Calculated properties

| Compound | Symmetry | Functional | Result |
|---|---|---|---|
| orthorhombic Rb$_{4}$Cu$_{2}$BiAs | Amm2 | r2SCAN+rVV10 | Bi 6p electron count per atom (filled states) 4.5; occupied Bi 6p band center relative to the valence band maximum -1.24 eV; As 4s electron count per atom (filled states) 1.8; occupied As 4s band center relative to the valence band maximum -9.88 eV; As 4p electron count per atom (filled states) 4.6; occupied As 4p band center relative to the valence band maximum -1.57 eV |
| LaO(OH) | P21/m | r2SCAN | ΔE$_{f}$ -2.78 eV/atom |